DFT results

HSE06 (partly with r²SCAN force constants) + T-matrix predicts that B in an interstitial position (B_i) in cubic GaP (net charge +1 e) (remark: not checked against measurements; the defect's scattering is probably a little low; a charged defect's resonance can depend on the cell's size; from a small supercell, whose images affect the defect strongly) has a lowest resonant phonon-scattering frequency (sharp or broad, from the scattering phase shifts) of 1.6 THz.
DFT-HSE06 gives a vacant O site paired with Ti substituting for Mg (VO–TiMg) in MgO [Fm-3m, cubic] (charge 0, spin 1, about C4v symmetry, nucleus: Mg with 6 O at 2.09 to 2.11 Å, 3.07 Å from the atom with the most spin, mean of 4 alike) a quadrupole coupling eQVzz/h of ²⁵Mg of -0.37 MHz and a net spin on the atom (in its Voronoi cell) of 0.003 electrons.
r²SCAN+rVV10 predicts that a Pca2_1 HfO2 (011) slab in vacuum (8 cation layers) (polar axis [001], NH3-covered surfaces (1 NH3/37 Å² each)) (remark: not checked against measurements; the bare film is only metastable; it may have no barrier to the lower form; sensitive to the arrangement of H; only metastable) has a change in ionisation energy from the bare film (from the bulk band edge, mean of both faces) of 0.31 eV.
DFT-HSE06 gives Cu substituting for Sn (CuSn) in tetragonal rutile SnO2 (charge 0, spin 3/2, about C2v symmetry, nucleus: Sn with 6 O at 2.05 to 2.08 Å, 3.58 Å from the atom with the most spin, mean of 2 alike) (remark: the ground state is unsure; the isotropic part lacks core polarization) an isotropic ¹¹⁹Sn hyperfine coupling a of 14.3 MHz and an axial ¹¹⁹Sn hyperfine coupling b (A∥ = a + 2b) of -1.88 MHz.